Computed values

When P63/mmc WB2(0001) on P21/m ZrSe3(001) is calculated with r²SCAN+rVV10 (remark: this method failed a lab check: work of separation), the work of separation is 2.96 J/m².

We ran r²SCAN+rVV10 on Fm-3m ThN(100) on P63/mmc Ru(10-11) and found that its work of separation is 3.20 J/m², its shortest distance across is 2.51 Å and its contact potential is -2.66 eV.

When P63/mmc MoTe2(0001) on P63/mmc WS2(0001) is calculated with r²SCAN+rVV10, the work of separation is 0.30 J/m², the shortest distance across is 3.67 Å and the interface dipole is -0.06 eV.

When the P4/nmm LaOF (100)/Pnma Sr3GeO (100) interface is calculated with r²SCAN+rVV10, the work of separation is 1.25 J/m², the shortest distance across is 2.37 Å and the interface dipole is -0.75 eV.

We ran r²SCAN+rVV10 on the Fm-3m CaO (100)/Cmc21 Ca3Ti2O7 (100) interface and found that its work of separation is 0.82 J/m², its shortest distance across is 2.31 Å and its interface dipole is -0.08 eV.

When the P-3m1 AgScSe2 (10-10)/Pnma SnS (100) interface is calculated with r²SCAN+rVV10, the work of separation is 0.36 J/m², the shortest distance across is 2.84 Å and the interface dipole is 0.86 eV.

We ran r²SCAN+rVV10 on the Pnma Sb2S3 (100)/F-43m AlAs (110) interface and found that its work of separation is 0.40 J/m², its shortest distance across is 2.40 Å and its interface dipole is -0.86 eV.

When the CoSi (001)–Os (0001) interface is calculated with r²SCAN+rVV10, the work of separation is 4.27 J/m², the work of adhesion (at most twice the metal's surface energy) is 4.27 J/m², the contact angle is 80 degrees and the spacing is 1.97 Å.